[r2SCAN+rVV10] vitreous Si4O5N2, one HCl molecule, lowest-energy interstitial site of one cell, centre 3.09 Å from the nearest pristine host atom, shortest contact with the host H···O 1.89 Å (remark: not checked against measurements; a learned potential made the glass; for the intact gas, which may also react with the glass): incorporation energy E_inc (free-gas reference, negative means bound) = -0.49 eV, ZPE term in the dissolution energy = 0.05 eV
[r²SCAN] ruthenium monosilicide (RuSi) [Pm-3m], Ti(Ru) (remark: not checked against measurements; it's magnetic in only some functionals): E_f − E_f,min for Ti sites, Ru-rich limit bounded by zero native defect formation energy = 1.37 eV, E_f − E_f,min for Ti sites, Si-rich limit bounded by zero native defect formation energy = 0.00 eV, formation energy relative to the most stable Ti site, at the midpoint of the chemical potential range = 0.64 eV
[r2SCAN+rVV10] hydrogenated amorphous silicon nitride (SiN:H) with 20% H (modelled as Si44N62H26), reaction Si-H + H2O → Si-OH + H2 of one molecule with one Si-H bond, lowest found in a search over such bonds (remark: this method missed its lab check on reaction energies; the glass is a bond-switching model): E_products − E_reactants (free molecule and empty glass as reactants, byproduct removed to the gas phase) = -1.46 eV
[HSE06-D3//r2SCAN+rVV10] InMe3 adsorbed on bare wurtzite ZnO(10-10), coverage 0.75 per nm², intact (remark: not checked against measurements; partly dissociated, with a bond stretched by over 18%; at best metastable, as a reacted form is lower in r2SCAN+rVV10): electronic adsorption energy ΔE_ads, exothermic negative = -1.94 eV
[GGA-PBEsol] Σ75 (7-51)[11-2] symmetric tilt grain boundary in bcc W (remark: the same calculation in r2SCAN missed its lab check): interfacial energy of the grain boundary = 2.635 J/m²
[HISS] interstitial O in non-crystalline InGaZnO4, at a site where it rests at charge 0 as a peroxide ion, with O bonded to In at 2.22 Å, and O bonded to Ga at 1.92 Å, Ga at 2.08 Å, In at 2.39 Å, Fermi level at the conduction band minimum, against ½O2 (remark: a learned potential made the glass; not checked against measurements, and a related check on crystals missed; one site in one model; includes a lasting rearrangement of the glass): ΔEf (charge -2) = -1.98 eV
[RPBE] Σ11(113)[1-10] symmetric tilt GB in fcc Al (remark: not checked against measurements): W_sep = 1.59 J/m²
[r2SCAN on r2SCAN+rVV10 geometries] bare CoSi2(111), ending in a Si-Co-Si trilayer, intact adsorbed AlCl3, coverage 0.91 per nm²: work function of the adsorbate-covered surface = 5.39 eV